DFT results

lone Rh adatom on Rh(111) precovered with 0.25 ML of I
functional: transition-state theory on r2SCAN+rVV10
remark: not checked against measurements; the program warned about an electronic state; the slab's magnetism may be an artefact; the added element's arrangement is assumed; the prefactor is assumed, and may be tenfold off
hop frequency per pathway in the easiest direction at 25 °C: 4.5e+06 s⁻¹
hop frequency per pathway in the easiest direction at 100 °C: 9.7e+07 s⁻¹
hop frequency per pathway in the easiest direction at 250 °C: 3.5e+09 s⁻¹
hop frequency per pathway in the easiest direction at 400 °C: 2.7e+10 s⁻¹

Os2Al3 (No. 139), Os-Al divacancy
functional: r2SCAN + transition-state theory with r2SCAN vibrations
remark: this method missed its lab check on diffusion in compounds; a lower path may exist; uses lower magnetic states in which it wasn't relaxed; an unusually small prefactor, for which the harmonic approximation is untested
lg D of the migrating defect in the [001] direction (c axis), D in cm² s⁻¹, 300 °C: -35.4

the gas-phase ion-pair formation e⁻ + GaH2(NEtMe) → GaH2⁻ + NEtMe⁺ (rearranged) + e⁻
functional: ωB97M-V//ωB97X-D3(BJ)
remark: not checked against measurements
thermodynamic energy threshold E_thr at 0 K: 7.37 eV

bare NiSi(010), in the setting Pnma, whose b is the shortest axis, Sn atom (bonded to 4 Cl, and to Si of the surface) of intact adsorbed SnCl4, coverage 0.89 per nm²
functional: r2SCAN ΔSCF on r2SCAN+rVV10 geometries
remark: its lab check passed, but had no case like this; the thin slab distorts; the surface is metastable, as it has a lower form; partly dissociated, with a bond stretched by over 18%; its calibration, in a metal, may not carry over; at best metastable, as a reacted form is lower
binding energy of the Sn 3d5/2 photoemission line (zero at the Fermi level, calibrated using one measured line): 486.53 eV

bixbyite In2O3 (No. 206), W_i
functional: r2SCAN
Bader charge of the W atom in charge state +3: 2.41 e

GaAl7N8 (No. 8), Bi_Ga, an ordered alloy
functional: G0W0 from r2SCAN + r2SCAN relaxation energies
remark: spin-orbit coupling matters here, and is left out; a charge may not be stable; the host's gap may be too narrow; not converged with the cell's size; not checked against measurements
trap level E_t − E_v (−2/−1): 5.34 eV

ZrO2 (P42/nmc), interstitial C
functional: DD-RSH-CAM
remark: a lower state may be missing; this method missed its lab check
trap level E_t − E_v (+2/+4): 4.38 eV
trap depth E_c − E_t (+2/+4): 2.29 eV
trap level E_t − E_v (0/+2): 4.75 eV
trap depth E_c − E_t (0/+2): 1.91 eV

In-Ga-Zn oxide (amorphous, 3:1:2 metal atomic ratio), O atom (bonded to 1 In and 3 Zn; 3.68 Å from the defect) at interstitial H (charge -1; as H on metal; nearest metals Zn at 1.7 Å, In at 1.9 Å, In at 2.8 Å, Zn at 3.0 Å and Zn at 3.2 Å)
functional: r2SCAN
remark: such values missed their lab check; a learned potential made the glass; usually not the lowest form at this charge; includes a lasting rearrangement of the glass; the sign means little, as η is near 1
C_Q (e²qQ/h) of ¹⁷O: 3.26 MHz
EFG tensor asymmetry: 0.91

the gas-phase dissociative ionization e⁻ + SeH(NH2) → SeH + NH2⁺ + 2 e⁻
functional: B2GP-PLYP-D3(BJ)//ωB97X-D3(BJ)
remark: not checked against measurements
thermodynamic energy threshold E_thr at 0 K: 13.35 eV

ferroelectric LiNbO3 (No. 161), C_O
functional: r2SCAN with HSE06 band edges
remark: the host's gap is unsure
trap level E_t − E_v (−2/+4): 3.38 eV
trap depth E_c − E_t (−2/+4): 1.65 eV

CH3NCH* → CH3N* + CH* on Mo(110)
functional: harmonic transition-state theory on r2SCAN+rVV10//rev-vdW-DF2
remark: the same calculation in rev-vdW-DF2 missed its lab check on barriers
log10(k_f/s⁻¹) at 200 °C: 4.6
log10(k_f/s⁻¹) at 300 °C: 6.1
log10(k_f/s⁻¹) at 400 °C: 7.2
log10 of the reverse rate constant in s⁻¹ at 300 °C, per site at unit coverages: -4.7

Σ83 (119)[1-10] symmetric tilt grain boundary in diamond-cubic Ge
functional: HSE06
remark: not checked against measurements; a lower structure may exist; may depend on the cell's size
work of separation: 1.75 J m-2

(101) surface of α-cristobalite SiO2 with 4.9 NH2 groups per nm², band of the antisymmetric Si-C stretch of CH3 bonded to Si (mixed with the rock of CH3 bonded to Si; symmetric Si-N stretch of NH bonded to two Si; the higher in wavenumber of 2 such; one mode per cell) at the reacting site after the step N-H* + SiMe3(NMe2) → N-SiMe3* + HNMe2, 1.6 nm² cell
functional: PBEsol
remark: not checked against measurements; one of several forms of this termination; the product may have lower forms; rough, from few k-points
IR intensity per cell summed over both in-plane directions: 25 km/mol

InGaZnO4 (No. 10), Mg_Zn-V_Zn pair, Ga and Zn ordered in rows, charge -1, spin 1/2, about C1 symmetry, nucleus: O with 3 In at 2.09 to 2.10 Å, 3.08 Å from the atom with the most spin
functional: r2SCAN on HSE06 geometries
remark: this charge is never the stable one; in a test radical the isotropic part was over 25% off the all-electron value
¹⁷O isotropic hyperfine coupling constant: -15.8 MHz
¹⁷O anisotropic HFCC A_aniso (A∥ = A_iso + 2A_aniso): -12.1 MHz

Al2CuMg (Cmcm), (101) top surface, current along [10-1], single crystal with fully diffuse surfaces
functional: r2SCAN + a Boltzmann size-effect model
remark: not checked against measurements; its bulk resistivity comes from a calculation that missed its lab check
line resistivity at 295 K (5 nm CD, aspect ratio 1): 25.9 μΩ·cm
line resistivity at 295 K (10 nm CD, aspect ratio 1): 15.7 μΩ·cm
line resistivity at 295 K (20 nm CD, aspect ratio 1): 10.4 μΩ·cm

CH2CC + O → CHCC + OH reaction with all species adsorbed on Ru(10-15)
functional: harmonic transition-state theory on r2SCAN+rVV10//rev-vdW-DF2
remark: the same calculation in rev-vdW-DF2 missed its lab check on barriers; a much lower path may exist
log10 k_fwd (s⁻¹ per site, unit coverages) at 200 °C: -6.3
log10 k_fwd (s⁻¹ per site, unit coverages) at 300 °C: -2.9
log10 k_fwd (s⁻¹ per site, unit coverages) at 400 °C: -0.5
log10 of the reverse rate constant in s⁻¹ at 300 °C, per site at unit coverages: 0.7

the gas-phase reaction Sb(OMe)3 → Sb(OMe)2 + OMe
functional: PBE0-D3(BJ)
remark: not checked against measurements
BDE_298: 299.1 kJ/mol
molar reaction entropy Δ_rS_m at 298 K and 1 bar: 171 J/(mol K)

bare wurtzite ZnO(10-10), C atom (in C2H6N; bonded to 3 H and N; one of 2 alike) of the adsorbed product of the step SiMe3(NMe2) → SiMe3* + NMe2*, coverage 0.75 per nm²
functional: r2SCAN ΔSCF on r2SCAN+rVV10 geometries
remark: not checked against measurements; the product may have lower forms
binding-energy offset of the C 1s XPS peak from that of C bonded to 3 H and one N in gas-phase N-(trimethylsilyl)dimethylamine: -1.13 eV
C 1s XPS binding energy shift due to initial-state effects, relative to C attached to 3 H and N in N-(trimethylsilyl)dimethylamine (TMSDMA) vapor: 0.19 eV
C 1s final-state shift relative to C bonded to 3 H and N in gas-phase DMATMS: -1.32 eV

bare (110) face of tungsten, reaction [C8H18O3P]H* + HfCp(NMe2)3 → [C8H18O3P]Hf(C5H5)(NMe2)2* + HNMe2 (HfCp(NMe2)3 = (cyclopentadienyl)tris(dimethylamido)hafnium) at a full inhibitor layer of octylphosphonic acid (bound by OctPO3H2 → PC8H18O3* + ½ H2; 5.4 per nm²), 1.48 nm² cell, gas at 10 Pa
functional: transition-state theory on r2SCAN+rVV10
remark: not checked against measurements; from a constrained structure, not a true saddle; with estimated vibrations
Arrhenius E_a of the reaction from the adsorbed state at 250 °C: 9.34 eV
log10(A / s⁻¹) for the reaction from the adsorbed state at 250 °C: 8.2
log10(k/s⁻¹) from the adsorbed state at 250 °C: -81.8
log10 of the reactive sticking coefficient at 250 °C: -96.5

gas-phase dissociative ionization e⁻ + GeMeBr2 → GeMeBr + Br⁺ + 2 e⁻
functional: PBE0-D3(BJ)//ωB97X-D3(BJ)
remark: not checked against measurements
thermodynamic energy threshold E_thr at 0 K: 13.95 eV

gas-phase reaction InMe(NMe2)2 → In(NMe2)2 + Me
functional: ωB97M(2)//PBE0-D3(BJ)
remark: not checked against measurements
BDE_298: 269.4 kJ/mol

the reaction Ni(NO)* → Ni* + NO* on Si-terminated NiSi2(111)
functional: RPBE//rev-vdW-DF2
forward barrier E_a,fwd, referenced to the adsorbed reactant: 0.79 eV

clean Si0.25Ge0.75(001)-2×1, band of the Si-H stretch of SiH bonded to two Ge and Si (one mode per cell) at the reacting site after the step GeH4(g) → GeH3* + H* (at the two atoms of one dimer (bare Si and bare Si)), 2.5 nm² cell
functional: r2SCAN+rVV10
remark: the product may have lower forms
harmonic frequency ω: 2152 cm-1
ν_anh (Morse estimate): 2072 cm-1
vibrational wavenumber in the harmonic approximation with hydrogen exchanged for deuterium: 1548 cm-1

β-Si3N4, Y_Si, charge 0, spin 1/2, about Cs symmetry, nucleus: N with 2 Si at 1.73 Å and 1 Y at 2.17 Å, with the most spin
functional: r2SCAN on HSE06 geometries
¹⁴N nuclear quadrupole coupling constant: 4.28 MHz
atomic spin population (Voronoi partitioning): 0.615 electrons